Calculated properties

Q: What does dielectric-dependent PBE0 give for the a-GaO1.29N0.14–indium arsenide interface (remark: a learned potential made the glass; this method failed its lab check)?
A: The computed insulator band gap is 4.288 eV.

Task: estimate the dielectric-dependent PBE0 result for the a-Y0.8Ta0.2O1.03N0.44–4H-SiC interface (remark: a learned potential made the glass).
Answer: computed insulator band gap 4.228 eV

Task: estimate the dielectric-dependent PBE0 result for the a-Hf0.6Si0.4O2–silicon interface (remark: a learned potential made the glass; this method failed its lab check).
Answer: computed insulator band gap 7.372 eV

Q: What does dielectric-dependent PBE0 give for the a-Al0.7La0.3O1.5–silicon interface (remark: a learned potential made the glass; this method failed its lab check)?
A: The computed insulator band gap is 6.485 eV.